A B atom occupying a C lattice site (site 4 of 4) in ordered Ta$_{0.875}$Nb$_{0.125}$C (space group #10) (1 in 16) was studied in SG4 (remark: doubtful: it includes the strain energy of another functional's geometry), where its substitution energy equals 0.03 eV.

A Rb atom occupying a Ba lattice site in Ba$_2$Pt$_6$GaGe (space group #166) (1 in 6) was studied in GGA-PBEsol, where its substitution energy equals 2.01 eV.

Within GGA-PBEsol, Sn substituting for Mg (13-fold site) in Mg4CuIn (space group C2/c) (1 in 16) is found to have a substitution energy of 0.02 eV.

Within MACE-MPA-0 (machine-learned potential), a Se atom occupying a N lattice site (site 2 of 3) in Hf$_3$Zr$_4$N$_7$ (space group #146) (1 in 14) is found to have a substitution energy of 3.78 eV.

A Pd atom occupying a Pt lattice site (site 4 of 5) in Pt$_5$Cu$_3$ (space group #1) (1 in 15) was studied in r2SCAN+rVV10, where its substitution energy equals 0.04 eV.

A Ti atom occupying a Zr lattice site in Hf$_2$Zr$_2$VS$_{10}$ (space group #12) (1 in 4) was studied in rVV10, where its substitution energy equals 0.71 eV.

Within PET-OMat-S+D3(BJ) (machine-learned potential), a Sb atom occupying a P lattice site (site 2 of 2) in Cu$_3$P$_2$O$_8$ (space group #146) (1 in 4) (remark: not the ground state) is found to have a substitution energy of 3.61 eV.

A Pb atom occupying a Sn lattice site in PtCuZn$_3$Sn$_2$ (space group #194) (1 in 12) was studied in PET-OMat-S (machine-learned potential), where its substitution energy equals 0.59 eV.

Within MACE-MPA-0 (machine-learned potential), an Au atom occupying a Pt lattice site (6-fold site) in PuPt$_5$ (space group #216) (1 in 20) (remark: not the ground state) is found to have a substitution energy of 0.49 eV.

Within HSE, a F atom occupying an O lattice site in La$_5$Sn$_3$O (space group #69) (1 in 4) (remark: doubtful: it includes the strain energy of another functional's geometry) is found to have a substitution energy of 0.52 eV.

An Ag atom occupying a Ge lattice site in PdNiGe (space group #129) (1 in 8) was studied in GGA-PBEsol, where its substitution energy equals 2.20 eV.

A Cd atom occupying a Ca lattice site (12-fold site) in Ca$_3$Pd$_9$B$_2$Ge (space group #147) (1 in 9) was studied in r²SCAN, where its substitution energy equals 1.07 eV.

A Co atom occupying a Ru lattice site in ordered RuGe$_{0.5}$Si$_{0.5}$ (space group #225) (1 in 16) was studied in r²SCAN, where its substitution energy equals 1.24 eV.

An Au atom occupying a Mg lattice site in Mg$_2$Pt$_9$Ag (space group #123) (1 in 8) was studied in GGA-PBEsol, where its substitution energy equals 2.53 eV.

Within r2SCAN-L, a vanadium atom occupying a Hf lattice site in Mg$_2$HfSnO$_6$ (space group #146) (1 in 4) (remark: doubtful: it includes the strain energy of another functional's geometry) is found to have a substitution energy of 4.07 eV.

Within GGA-PBEsol, In substituting for Ti in Ti2GaC MAX phase (space group P63/mmc) (1 in 16) is found to have a substitution energy of 3.48 eV.